| Crystal | Symmetry | System | Theory | Surface energy per unit area [J m⁻²] |
|---|---|---|---|---|
| Pb2CdTe3 (10-10) | P-3m1 | 11.6 Å film | DFT-r2SCAN | 0.33 |